{"compound": "Ru(0001) with one hcp-bound O atom per four top-layer Ru atoms (2×2 periodicity)", "system": "surface Ru atom (bonded to O and 9 Ru, and to Si of the adsorbate; 1.2 Å below the adsorbate-free surface's top heavy atom) beside intact adsorbed Si2Cl6, coverage = 0.99/nm2", "method": "r2SCAN on r2SCAN+rVV10 geometries", "remark": "at best metastable, as a reacted form is lower", "Ru Bader charge (ground state) [e]": 0.01, "Bader charge on Ru in the core-hole state, including the charge of the hole [e]": -0.29}